Simulation summary

At the DFT (PBEsol) level, a (001)-oriented surface of Li4NH (lithium nitride hydride) in No. 88 (slab thickness = 12.3 Å) shows a valence band maximum below the vacuum level of 2.5 eV.